[PBE0-D3(BJ)] gas-phase reaction AsH2Cl → AsH2 + Cl: As-Cl distance to the leaving ligand in the reactant = 2.188 Å, total Wiberg-Mayer bond order to the leaving ligand = 0.91, relaxed force constant of the bond that breaks = 233 N/m, Bader charge on the leaving ligand in the reactant = -0.50 e, electronic dissociation energy to unrelaxed fragments = 319 kJ/mol